Simulation summary

formula & symmetry & system & functional & remark & result \\
\hline
Ca2TiF6 & Pmmn, #59 & - & r2SCAN+U & - & largest local moment 1.48 μB; magnetization 0.00 T; energy advantage of parallel spin alignment over the best alternative arrangement -1 meV per magnetic atom \\
Pd3Se2 & R32, #155 & - & PBEsol+DMFT at 600 K with a fixed double counting & - & minimum of the magnetic-ion character at the VBM and at the CBM (DMFT, 0 if gapless or if the gap is set by a wide band) 0.00 % \\
Cs5CI4 & P-1, #2 & - & r2SCAN meta-GGA & - & formation energy from the elements -1.37 eV per atom \\
Nb5CuB3 & P4/mbm & - & r2SCAN meta-GGA & - & formation energy from the elements -0.55 eV per atom \\
Ga2Sn2O5 & C2/m, #12 & - & r2SCAN+rVV10 & - & atomic volume 15.3 Å³ per atom \\
Zr2GeO2 & P-1, #2 & - & r2SCAN meta-GGA & - & formation energy from the elements -2.53 eV per atom \\
Sr3V2O8 & R-3m, #166 & - & r2SCAN meta-GGA & - & magnetic moment per atom 0.00 μB per atom \\
LiV5O7F & R3m, #160 & - & r2SCAN+U & the magnetic order is undecided & largest local moment 1.80 μB; magnetization 0.00 T \\
beta-CoGa & - & double counting: fixed, kelvin: 600 & r2SCAN+DMFT at 600 K with a fixed double counting & - & minimum of the magnetic-ion character at the VBM and at the CBM (DMFT, 0 if gapless or if the gap is set by a wide band) 0.00 % \\
Sr2HfS4 & P21/c & (100) surface & r2SCAN+rVV10 & - & IP 4.87 eV \\
Ta4CuC & P-3m1, #164 & - & r2SCAN meta-GGA & - & volumetric mass density 14.37 g/cm3; formation energy with respect to competing phases 220 meV per atom; atomisation energy per atom 7.36 eV per atom; electronic DOS g(EF) 0.90 per eV per atom \\
Ca3IrO6 & P2_1/c, #14 & - & HSE06 hybrid DFT & - & computed band gap Eg 1.84 eV \\
NdBiPtO6 & P321 & no spin & r2SCAN+rVV10 & - & formation energy from the elements -1.71 eV per atom \\
MgSi2Se5 & C2/m, #12 & - & PET-MAD, harmonic, on a structure that the potential relaxed and DFT didn't & - & lowest Γ-point optical phonon frequency from a machine-learned potential (negative if imaginary) 48 cm-1; highest zone-centre mode wavenumber from an ML force field neglecting LO/TO splitting 483 cm-1; lowest vibrational wavenumber among modes that double the unit cell (machine-learned force field, negative when imaginary) 17 cm-1; frequency of the most unstable phonon mode with a machine-learned interatomic potential (negative, or 0 if all modes are stable) 0 cm-1; maximum phonon frequency (machine-learning potential) 503 cm-1; ⟨ωph⟩ (ML potential) 205 cm-1 \\
Zn2Nb2Se5 & P2_1/c, #14 & - & r2SCAN+rVV10 & - & formation energy from the elements -0.86 eV per atom \\
LaPtPO & P2_1/m, #11 & - & r2SCAN+rVV10 & - & magnetic moment per atom 0.00 μB per atom \\